{"formula": "Sc-Co compound Sc5Co", "sg": "#12", "xc": "PBEsol", "mean density of states in a window of roughly ±0.2 eV centred on EF [states/eV per atom]": 1.303}
{"formula": "Nb-Mo compound Nb8Mo", "case": "(110)-oriented film, ca. 14 Å thick", "xc": "PBEsol", "mean density of states in a window of roughly ±0.2 eV centred on EF [states/eV per atom]": 1.269}
{"formula": "Y-Cu-Zn compound YCu2Zn", "sg": "#62", "case": "(100) slab, 6.8 Å thick", "xc": "r2SCAN+SOC", "mean density of states in a window of roughly ±0.2 eV centred on EF [states/eV per atom]": 0.501}
{"formula": "Mg-Pd-Zn compound MgPd6Zn5", "sg": "#65", "case": "(010) slab, 6.1 Å thick", "xc": "PBEsol", "mean density of states in a window of roughly ±0.2 eV centred on EF [states/eV per atom]": 0.428}
{"formula": "PoSe3", "sg": "#229", "xc": "r2SCAN+SOC", "mean density of states in a window of roughly ±0.2 eV centred on EF [states/eV per atom]": 0.516, "avg. Fermi velocity vF [10⁵ m/s]": 11.47}
{"formula": "Ba2Ir2BGe2", "sg": "C2/m", "case": "(010) surface, 6.4 Å film", "xc": "r²SCAN", "mean density of states in a window of roughly ±0.2 eV centred on EF [states/eV per atom]": 0.375}
{"formula": "Ti4InGeC2", "sg": "#187", "case": "(11-20) slab, 7.7 Å thick", "xc": "r²SCAN", "mean density of states in a window of roughly ±0.2 eV centred on EF [states/eV per atom]": 0.554}
{"formula": "TaNb4Ru5", "sg": "P4/m", "xc": "r²SCAN", "mean density of states in a window of roughly ±0.2 eV centred on EF [states/eV per atom]": 0.721}
{"formula": "yttrium rhodium gallium silicide YRh2GaSi", "sg": "#129", "case": "(100) slab, 4.1 Å thick", "xc": "HSE06", "mean density of states in a window of roughly ±0.2 eV centred on EF [states/eV per atom]": 0.310}
{"formula": "Sc3SiN", "case": "(100)-oriented film, ~9 Å thick, indexed on the ordered crystal's axes", "xc": "WC", "mean density of states in a window of roughly ±0.2 eV centred on EF [states/eV per atom]": 0.895}
{"formula": "scandium copper phosphide ScCu4P2", "sg": "#166", "case": "(11-20) slab, 7.8 Å thick", "xc": "r2SCAN+rVV10", "mean density of states in a window of roughly ±0.2 eV centred on EF [states/eV per atom]": 0.210}
{"formula": "strontium manganese nickel germanide SrMnNiGe2", "sg": "#119", "case": "(100) slab, 6.2 Å thick", "xc": "PBEsol", "mean density of states in a window of roughly ±0.2 eV centred on EF [states/eV per atom]": 0.623, "spin polarization ratio near the Fermi energy [%]": -15.00, "largest single-site spin moment (m_max) [μ_B]": 3.181}